r²SCAN predicts that TiNb₅CrWC₄ in Pm (remark: doubtful: it includes the strain energy of another functional's geometry) has a mixing energy relative to TiNb$_{5}$W$_{2}$C$_{4}$ and TiNb$_{5}$Cr$_{2}$C$_{4}$ in the Pm structure of 8.925 meV atom⁻¹.